DFT results

## alpha-cristobalite SiO2 (101) surface carrying 4.9 × 10¹⁴ single silanols/cm², band of the O-H stretch of hydrogen-bonded OH bonded to Si (mixed with the O-H stretch of weakly hydrogen-bonded OH bonded to Hf and Si; one mode per cell) at the reacting site after the step O-HfCl3* + Me2NNH2 → O-HfCl2(NHNMe2)* + HCl (earlier: HfCl4 binds at O-H and loses Cl as HCl), 1.6 nm² surface cell
rev-vdW-DF2 results
remark: the product may have lower forms
average length of the stretching bonds: 0.981 Å